[DFT (PBEsol)] (Ga, V) co-doped rutile TiO2 with 1 Ga and 1 V on Ti sites in 16 formula units, lowest arrangement found, stress-free, space group Cm, the ideal rutile cell's axes a ≤ b (remark: not checked against measurements; undoped rutile TiO2 comes out much too soft; includes local shifts around the defects): avg. Ti polar shift ∥ a = 0.010 angstrom, mean Ti polar displacement ⟨ub⟩ = 0.010 angstrom, average polar shift of Ti in the c direction = 0.026 angstrom
[DFT-LDA] anatase TiO2 with 2 Zn for Ti and 4 Sb for Ti in 12 formula units, lowest arrangement found, stress-free, space group Cc, the ideal anatase cell's axes a ≤ b (remark: not checked against measurements; includes local shifts around the defects): avg. Ti polar shift ∥ a = 0.000 angstrom, mean Ti polar displacement ⟨ub⟩ = 0.002 angstrom, average polar shift of Ti in the c direction = 0.016 angstrom, polarization estimated from nominal ionic charges = 2.1 μC cm⁻²
[DFT (PBEsol)] 8-formula-unit perovskite CaTiO3 cell containing 2 Bi in place of Ca and 1 vacant Ca site, lowest arrangement found, stress-free, space group Pm, pseudocubic axes a ≤ b ≤ c (remark: not checked against measurements; the perovskite cell's tilts and polarity may come from its cation order; includes local shifts around the defects): avg. Ti polar shift ∥ a = 0.000 angstrom, mean Ti polar displacement ⟨ub⟩ = 0.020 angstrom, average polar shift of Ti in the c direction = 0.093 angstrom
[r²SCAN+rVV10] C-substituted anatase TiO2 (1 C on Ti sites per 16 formula units), stress-free, space group P1, the ideal anatase cell's axes a ≤ b (remark: not checked against measurements; includes local shifts around the defects): avg. Ti polar shift ∥ a = 0.009 angstrom, mean Ti polar displacement ⟨ub⟩ = 0.011 angstrom, average polar shift of Ti in the c direction = 0.012 angstrom
[DFT-LDA] SrTiO3 in the perovskite structure with 2 Na and 2 Ta substituting for Sr and Ti, respectively, per 8 f.u., one quasi-random cell, stress-free, space group Cm, pseudocubic axes a ≤ b ≤ c (remark: not checked against measurements; omits the quantum motion that keeps real SrTiO3 non-polar; includes local shifts around the defects): avg. Ti polar shift ∥ a = 0.066 angstrom, mean Ti polar displacement ⟨ub⟩ = 0.056 angstrom, average polar shift of Ti in the c direction = 0.056 angstrom